{"compound": "structural model 2 of SiO2 on (001)-oriented Si", "system": "Si atom (bonded to 4 Si at 2.35 to 2.51 Å; 4.2 Å from the defect's centre; 6.7 Å into the Si from the interface) at interstitial H (charge -1; 9.1 Å into the Si from the interface) in a stack", "method": "HSE06", "remark": "one small model of the interface", "net charge on Si from ground-state IAO population analysis [e]": -0.12}
{"compound": "SiO2 layer on the 4H-SiC(11-20) surface", "system": "Si atom (bonded to 3 O at 1.62 to 1.65 Å and 1 C at 1.84 Å; 0.6 Å into the amorphous SiO2 from the interface) in a stack", "method": "HSE06", "remark": "one small model of the interface", "net charge on Si from ground-state IAO population analysis [e]": 1.65}